Calculated properties

Formula; Space group; Theory; Result
hexagonal Nb6Si2B; P-62m; PBE; "crystal density 7.34 g/cc; cohesive energy 6.86 eV per atom; total density of states (TDOS) at EF 1.01 per eV per atom"
rhombohedral Li2B2O3F2; R32; r2SCAN; "crystal density 2.45 g/cc; cohesive energy 5.62 eV per atom"
tetragonal Eu2AlO3N; I4mm; r2SCAN; "crystal density 7.80 g/cc; cohesive energy 5.72 eV per atom; total density of states (TDOS) at EF 0.60 per eV per atom"
rhombohedral Ti2CBr2; R-3m; r2SCAN+D3; "crystal density 5.20 g/cc; energy above the convex hull of competing phases -51 meV atom⁻¹; total density of states (TDOS) at EF 0.24 per eV per atom"
tetragonal CaSiAs2; I-42d; r2SCAN+rVV10; "crystal density 3.82 g/cc; energy above the convex hull of competing phases 74 meV atom⁻¹; cohesive energy 3.99 eV per atom"
orthorhombic NaPt6Zn4In; Cmmm; r2SCAN; "crystal density 14.42 g/cc; energy above the convex hull of competing phases 59 meV atom⁻¹; cohesive energy 4.16 eV per atom; total density of states (TDOS) at EF 0.22 per eV per atom"
rhombohedral Cs2(AsF6)F; R-3; r2SCAN; "crystal density 3.94 g/cc; energy above the convex hull of competing phases 77 meV atom⁻¹; cohesive energy 3.67 eV per atom"
tetragonal Cs2Tl3Zn2F9; I4/mmm; r2SCAN+rVV10; "crystal density 6.84 g/cc; energy above the convex hull of competing phases 32 meV atom⁻¹; cohesive energy 3.70 eV per atom"